Task: estimate the PET-MAD-S 1.6 (machine-learned potential) result for Al6P3As2Sb [Pmm2, No. 25].
Answer: elastic Debye temperature 412.5 K